Simulation summary

crystal; symmetry; case; method; result; measured
HfSSe; P-3m1; bismuth substituting for hafnium (next to 6 Se), sublattice concentration 1/12; PBE+D3(BJ); "lattice constant a 3.679 Å; lattice constant c 23.77 Å; mean distance from the doped site to its 6 nearest neighbours 2.858 Å; change in volume per atom 1.754 %"; -
Ru2Si2Y; I4/mmm; neutral missing silicon atom, 25 atoms/cell; PBEsol; density of states within about 0.4 eV of the Fermi level 0.670 states/eV per atom; -
Bi2Te2Se; R-3m; sheet, 2 layers; rev-vdW-DF2; computed band gap 0.46 eV; bulk Bi2Te2Se (R-3m): band gap = 0.3 eV
Ga2PAs; Pm; neutral P vacancy (site 2 of 3), 24-atom cell, from the pure elements; r2SCAN+D3(BJ)-ATM; formation energy 3.64 eV; -
ordered Ba0.5Sr0.5Cl2; P4/mmm; neutral missing barium atom, 24 atoms/cell; PBEsol; "mean outward shift of the defect site's first shell of neighbours 0.039 Å; largest shift of a host atom 0.050 Å"; -
RhIrO4; Cmmm; (100) surface, 9.6 Å film; PBE; computed band gap 0.00 eV; -
N3TaW2; P-6m2; -; r2SCAN; density of states within about 0.4 eV of the Fermi level 0.380 states/eV per atom; -
TaV2Nb3N6; P-62m; (10-10) surface, 8.7 Å film; MS2; work function 4.20 eV; -